DFT results

reduced-density amorphous InGaZnO4 (ρ = 5.24 g cm⁻³), O atom (bonded to 1 In and 2 Ga; 3.39 Å from the defect) at an O vacancy (charge +2; the missing O was bonded to 2 Ga and 1 Zn; nearest metals Zn at 2.3 Å, Ga at 2.5 Å, Ga at 2.7 Å, In at 3.3 Å and Ga at 3.8 Å) by HSE06 on r²SCAN geometries (remark: such values missed their lab check; a learned potential made the glass; includes a lasting rearrangement of the glass) → ¹⁷O quadrupole coupling C_Q (eQV_zz/h) 3.90 MHz
a-TiO2, across 5 models of 108 atoms each by r²SCAN+rVV10 (remark: a learned potential made the glass) → calculated median Γ-point band gap including tail states 3.00 eV
gaseous CdBr, name: cadmium monobromide by ωB97M-V//ωB97X-D3(BJ) → weight of Cd-centered 5s orbitals in the relaxed anion's excess-electron orbital 64 %, weight of Br-centered 4p orbitals in the relaxed anion's excess-electron orbital 30 %, proportion of the added electron's orbital lying outside the occupied shells of the free atoms at the optimized anion geometry 6 %, RMS radius of the excess-electron orbital in the relaxed anion 2.4 angstrom
Cu impurity at the Mo(110)/bcc-Ta(110) coincidence-site-lattice interface, energetically preferred site, coverage of one solute per 0.63 nm², surface cells matched 9:8, misorientation 19.5°, Ta in-plane strains 1.1% and 1.1% by r2SCAN (remark: an idealized interface, with no sites tried inside the Ta; an atom of the conductor has entered the other material) → minimum Cu-Mo distance from the solute 2.55 angstrom, minimum Cu-Ta distance from the solute 2.64 angstrom, atoms-in-molecules (AIM) charge of the Cu solute atom -0.87 e, Voronoi volume of the Cu solute 15.2 Å^3
reaction Rh(cod)(Cp)* → Rh(cyclo[CH2CH2CHCHCH2CHCHCH])(Cp)* + H* on Rh(111) precovered with 1.3 (Cp) per nm², 1.57 nm² cell, cod: 1,5-cyclooctadiene by r²SCAN+rVV10//rev-vdW-DF2 (remark: the same calculation in rev-vdW-DF2 missed its lab check on clean surfaces' barriers; the slab's lower magnetic state isn't used) → Ea from the adsorbed reactant 0.76 eV, ΔEa,app (covered − clean), with gas-phase reference states 0.25 eV
amorphous HfO2 film surface with an areal OH density of 6.7/nm², inhibitor layer of diethyl disulfide (bound by Et2S2 → Et2S2*), in-plane cell area 1.19 nm² by HSE06-D3(BJ)//r²SCAN+rVV10 (remark: r2SCAN+rVV10 missed its lab check on layers' densities and losses; one more molecule would fit; one patch of a glass that a learned potential made; this layer may not form) → θ_sat, until sites run out or further molecules gain over 0.5 eV less than the first 0.8 molecules per nm²
a-InGaZnO (In:Ga:Zn = 3:1:1) with one O atom replaced by F, O site with original O–In bond lengths of 2.12, 2.24, 2.34 and 2.37 Å, EF at the CBM, referenced to ½F2 and ½O2 by r2SCAN (remark: a learned potential made the glass; not checked against measurements; one site in one model; a lower form of another sort isn't counted) → formation energy in charge state +1 -1.51 eV
an isolated pair of neutral Fe and Pd atoms, lowest electronic state found, classical scattering by the repulsive part of the potential, Fe striking Pd at rest, by laboratory energy by scalar-relativistic r²SCAN (remark: not checked against measurements) → Sn at 152 eV 265 eV Å², Sn at 457 eV 504 eV Å², Sn at 1525 eV 948 eV Å², Sn at 4574 eV 1540 eV Å²
gas-phase reaction ReO3(OiPr) → ReO3(OH) + propene by PBE0-D3(BJ) → magnitude of the imaginary frequency at the transition state 658 cm^-1, internuclear distance of the partially broken C-H bond in the activated complex 1.182 angstrom, internuclear distance of the partially broken O-C bond in the activated complex 2.461 angstrom, internuclear distance of the partially formed O-H bond in the activated complex 1.683 angstrom
N-covered Ir(111) at a coverage of 11.8 N atoms/nm², starting from the clean surface, 0.76 nm² slab cell by r²SCAN+rVV10 → average Bader charge of added N at an fcc hollow site, bonded to 3 Ir -0.66 e, average N-Ir bond length for added N at an fcc hollow site bonded to 3 Ir 1.978 angstrom
bare Al(111) surface, Cl atom (bonded to B) of intact adsorbed BCl3, surface coverage 0.91 nm⁻² by r²SCAN+rVV10 → Cl–B bond length 1.80 angstrom, height above the topmost non-hydrogen atom of the adsorbate-free surface 3.6 angstrom
aqueous cleavage of the Si-O bond of Si(OH)3-OB(OH)3⁻ (a cluster model of borosilicate glass) by HF with H3O⁺, 3 additional explicit water molecules, 1 M preassociated etchant, associative pathway by PBE0-D3(BJ)/SMD//B3LYP-D4 (remark: this method missed its lab check) → Gibbs energy change ΔG for forming the prereaction complex from the separated reactants at 25 °C -40.1 kJ mol⁻¹, Gibbs free energy of the first transition state (Si-F bond formation) relative to the separated reactants at 25 °C 13.8 kJ mol⁻¹, Gibbs free energy of the first intermediate (adduct) relative to the separated reactants at 25 °C 1.1 kJ mol⁻¹, Gibbs free energy of the second intermediate (adduct) relative to the separated reactants at 25 °C -6.9 kJ mol⁻¹, ΔG(separated reactants → H-transfer TS3) at 25 °C 0.2 kJ mol⁻¹, G_rel of the 3rd intermediate (adduct, T = 25 °C, zero at isolated reactants) -4.1 kJ mol⁻¹
zinc-blende GaAs [F-43m], Au on Ga's site, charge -2, no free-carrier scattering by PBEsol (partly with r²SCAN force constants) + T-matrix and Boltzmann transport (remark: the same calculation in r2SCAN missed its lab check on dopants that give free carriers; the defect's scattering is probably a little low; from a small supercell, whose images affect the defect strongly) → κph (T = 300 K, n_def = 1 × 10¹⁷ cm⁻³) 35.8 W m-1 K-1, lattice thermal conductivity at 300 K for a defect concentration of 1 × 10¹⁸ cm⁻³ 34.8 W m-1 K-1, phonon contribution to the thermal conductivity at 300 K with 1 × 10¹⁹ defects per cm³ 30.2 W m-1 K-1, phonon thermal conductivity at 300 K and a defect density of 1 × 10²⁰ cm⁻³ 18.9 W m-1 K-1, 300 K lattice thermal conductivity at a defect density of 1E21 cm-3 7.64 W m-1 K-1
the gas-phase dissociation Hf(CF3)Cl3 → Hf(CF3)Cl2 + Cl by B2GP-PLYP-D3(BJ)//ωB97X-D3(BJ) (remark: not checked against measurements) → energy required to break the bond at T = 0 K 5.44 eV
pristine W(110), tetrakis(dimethylamido)hafnium adsorbed on a full inhibitor layer of hexafluoroacetylacetone (enol) (bound by Hhfac → C5HO2F6* + ½ H2; 2.0 per nm²), in-plane cell area 1.48 nm² by optB88-vdW//r²SCAN+rVV10 (remark: not checked against measurements) → molecular E_ads, negative for exothermic adsorption -1.19 eV
otherwise H-saturated Si(111), reaction Cl* + H* → HCl(g) (recombinative desorption) at two neighbouring top atoms (Ge-Cl and Ge-H), in-plane supercell area 1.15 nm² by r²SCAN+rVV10 (remark: a state with two lone dangling bonds may have a lower, spin-polarized form) → zero-point energy correction to the reaction energy to the separated products -0.06 eV
amorphous SiO2 film surface with an areal OH density of 4.1/nm², reaction Mo(CO)6 → Mo(CO)5* + CO at a full inhibitor layer of butyltrihydroxysilane (bound by Si(nBu)(OH)3 + H* → SiC4H11O2* + H2O; 2.8 per nm²), less one molecule per cell,, in-plane cell area 1.45 nm² by HSE06-D3(BJ)//r²SCAN+rVV10 (remark: not checked against measurements; one patch of a glass that a learned potential made; the separated products may be too high; the slab has a lower form) → reaction energy including product desorption, relative to the separated reactants 0.46 eV
otherwise clean Si(001)-2×1 in which one Sb atom sits in the nearest like top site that has no bond to the site, reaction H* + H* → H2(g) (recombinative desorption) at the two atoms of one dimer (Si-H and Si-H), in-plane supercell area 2.36 nm² by rev-vdW-DF2//r²SCAN+rVV10 (remark: r2SCAN+rVV10 missed its lab check on barriers) → activation energy Ea 2.42 eV, reverse barrier height with respect to the products in their adsorbed state 0.61 eV
alpha-Al2O3 [R-3c], vacancy of Al next to interstitial H, charge -1, spin 1/2, about C1 symmetry, nucleus: Al with 6 O at 1.75 to 2.08 Å, 1.94 Å from the atom with the most spin by r²SCAN on HSE06 geometries (remark: the isotropic part lacks core polarization) → ²⁷Al Fermi contact coupling A_iso -14.1 MHz, ²⁷Al anisotropic hyperfine constant b (A∥ = a + 2b) 0.93 MHz
polar orthorhombic HfO2 with Ce substituting for 6.25% of the cations, εxx = εyy = -3% referred to the polar phase's (111) plane, this phase's own lowest-energy orientation, one SQS realization, Hf30Ce2O64 by r²SCAN+rVV10 (remark: not checked against measurements) → shortest axis of the pseudocubic unit cell 5.006 angstrom, intermediate pseudocubic lattice parameter 5.027 angstrom, longest pseudocubic axis 5.177 angstrom
single Ru adatom on Co(0001) with 0.25 ML Au substituted into the top layer by transition-state theory on RPBE (remark: not checked against measurements; the added element's arrangement is assumed) → hop frequency per pathway in the easiest direction at 25 °C 0.0033 s⁻¹, hop frequency per pathway in the easiest direction at 100 °C 3.2 s⁻¹, hop frequency per pathway in the easiest direction at 250 °C 8400 s⁻¹, hop frequency per pathway in the easiest direction at 400 °C 660000 s⁻¹
Mo(110) with one threefold-site O atom per two top-layer Mo atoms (2×1 periodicity), O atom (bonded to H and C, and to 2 Mo of the surface) of intact adsorbed hexafluoroacetylacetone (enol), surface coverage 0.89 nm⁻² by RPBE ΔSCF on r²SCAN+rVV10 geometries (remark: not checked against measurements; at best metastable, as a reacted form is lower) → core-level O 1s binding-energy shift (relative to O bonded to H and C in gaseous Hhfac, after adding the adsorbate-free surface's work function) -1.62 eV
SiO2/Si(111) stack, O atom (bonded to 2 Si at 1.63 to 1.65 Å with an angle of 141°; 4.1 Å from the defect's centre; 0.8 Å into the amorphous SiO2 from the interface) at a Si dangling bond (backed by three Si, a centre of the Pb family) (charge +1; 1.3 Å into the Si from the interface) in a stack by HSE06 ΔSCF (remark: atoms' shifts narrowly missed their lab check; one small model of the interface) → oxygen 1s binding energy minus its average over the interior of the amorphous SiO2 lacking the defect -0.67 eV
tetragonal (P42/nmc) ZrO2 with Y on 12.5% of the cation sites and compensating vacancies on 3.12% of the O sites, with the dopants filling adjacent cation planes in turn, normal to the polar phase's a axis, Zr28Y4O62 supercell, zero stress by r2SCAN (remark: not checked against measurements) → calculated band gap (counting any defect levels) 4.4 eV